Compound; Symmetry; Theory; Remark; Formation energy referenced to the P42/mnm phases of K2O and Na2O [meV atom⁻¹]
K5Na3O4; Imm2; GGA-PBEsol; -; 17.03
KNaO; Cmmm; WC; doubtful: it includes the strain energy of another functional's geometry; 13.24